Simulation summary

Q: What does MACE-MPA-0+D3(BJ) (machine-learned potential) give for monoclinic BiInTa2Se8 in P2 (remark: without LO-TO splitting)?
A: The highest zone-center phonon frequency is 196 cm⁻¹.

Task: estimate the GFN1-xTB (tight binding) result for a nanosheet of WSSe (ε_biax = +0.8% in plane) (remark: without LO-TO splitting).
Answer: highest zone-center phonon frequency 418 cm⁻¹

Task: estimate the LDA result for tetragonal GaAlBi2 in P-4m2 (+2% strain along the [001] axis, no transverse cell relaxation) (remark: without LO-TO splitting).
Answer: highest zone-center phonon frequency 293 cm⁻¹

Task: estimate the PBE result for rock salt ZrC in Fm-3m (remark: without LO-TO splitting).
Answer: highest zone-center phonon frequency 419 cm⁻¹
As measured, it has a zone-centre TO phonon of 13 THz (zone-centre optical mode, TO and LO not distinguished).